We ran r²SCAN with HSE06 band edges on Nb on Ti's site in Ca2Ti3O8 in C2/m (site 4h at 0 0.27 0.5, in the growth that favours it most) (remark: further charges may be stable) and found that its formation energy (charge +1, Fermi level at VBM) is -3.50 eV and its formation energy (charge 0, Fermi level at VBM) is 0.21 eV.

We ran r²SCAN+rVV10 on indium aluminum sulfide (InAlS3) in Cmc2_1, No. 36 and found that its rms vibrational amplitude of indium along a single axis at T = 298 K is 0.113 Å, its rms vibrational amplitude of aluminum along a single axis at T = 298 K is 0.102 Å and its rms vibrational amplitude of sulfur along a single axis at T = 298 K is 0.098 Å.

When a film of trigonal IrGe4(0001) on orthorhombic TlI(010) is calculated with r²SCAN+rVV10 (remark: this method failed a lab check: work of separation), the work of separation is 0.44 J/m².

When Ba2Ag2AsP in P-6m2, No. 187 is calculated with r²SCAN+SOC (remark: The undoped crystal's own electrons and holes change the coefficient by 10 μV/K or more up to 10¹⁸ per cm³ at 600 K and up to 10¹⁹ at 900 K, and the second set's often at heavier doping and lower temperature too. Those values hang on the gap, and on giving electrons and holes the same relaxation time. r2SCAN usually makes a gap too narrow. HSE06 gives these bands a gap of 0.74 eV), the thermoelectric power of the undoped crystal parallel to the c axis at room temperature is 10 uV/K, the thermoelectric power of the undoped crystal parallel to the c axis at 600 K is -1 uV/K and the thermoelectric power of the undoped crystal parallel to the c axis at 900 K is -11 uV/K.

We ran r²SCAN+SOC on RbBe2MoF8 in R-3 and found that its m_L(Mo) with spins along the c direction is -0.069 μ_B and its molybdenum orbital moment m_orb for S ∥ a is -0.074 μ_B.

We ran r2SCAN on Ti2VPt5 in Ibam and found that its V quadrupolar asymmetry parameter η_Q is 0.14.

When amorphous Al0.8Er0.2O1.5 on SiGe3 is calculated with r2SCAN (remark: a learned potential made the glass; this method failed its lab check), the density of the insulating layer is 4.313 g cm⁻³ and the ε_∞ of the gate dielectric is 2.882.

When the Ti-Mo-Co compound Ti6MoCo5 in Cmmm, No. 65 is calculated with r²SCAN+SOC, the magnetocrystalline anisotropy K is 0.014 MJ/m³ and the magnetocrystalline anisotropy energy is 0.0028 meV per magnetic atom.

When the Ti-Mn-Pt compound Ti4Mn3Pt in Pmmm, No. 47 is calculated with r2SCAN, the energy above hull (E_hull) is 30 meV per atom.

We ran r2SCAN on the Ca-Ir-Al compound CaIrAl6 in P4/mmm, No. 123 and found that its V_zz at the Ir nucleus is 6.44 ×10²¹ V/m² and its Ir quadrupolar asymmetry parameter η_Q is 0.00.

When cobalt manganese gallium oxide (CoMnGaO4) in P4_122, No. 91 is calculated with r2SCAN, the Curie point T_c is 141 K, the magnetic transition temperature from mean-field theory (MFT) is 216 K, the Curie-Weiss temperature θ_CW is -279 K, the magnon band width is 40 meV, the spin-wave stiffness is 332 meV Å² and the exchange stiffness constant A_ex is 1.8 pJ/m. Experimentally, CoMnGaO4 (spinel, Fd-3m) has a Curie-Weiss temperature of -264 K.

We ran r2SCAN on the La-Ir compound La3Ir2 in R-3c, No. 167 and found that its modulus of the iridium nuclear quadrupole coupling e²Qq/h is 221 MHz and its highest nuclear quadrupole resonance frequency of iridium is 110 MHz.

When TaFePt2 in P4/mmm is calculated with r2SCAN, the V_zz at the Pt nucleus is -3.31 ×10²¹ V/m² and the Pt quadrupolar asymmetry parameter η_Q is 0.73.

We ran r2SCAN on LaY2Pd in P4/mmm and found that its V_zz at the La nucleus is -2.61 ×10²¹ V/m², its La quadrupolar asymmetry parameter η_Q is 0.00, its modulus of the lanthanum nuclear quadrupole coupling e²Qq/h is 13.0 MHz, its highest nuclear quadrupole resonance frequency of lanthanum is 2.78 MHz, its V_zz at the Y nucleus is 3.48 ×10²¹ V/m² and its Y quadrupolar asymmetry parameter η_Q is 0.00.

We ran r²SCAN+U+rVV10 on Fe2(C2O4)(HPO4)2·2H2O in P-1, No. 2 (at 300 kelvin) and found that its median v_g (heat carriers, lowest-κ direction) is 1.7 km s⁻¹ and its κ-weighted median phonon lifetime for transport along the least conductive direction is 6.9 ps.

When the Ti-Cu-Ga compound Ti4Cu2Ga5 in P2/m, No. 10 is calculated with r2SCAN, the A_U is 0.16.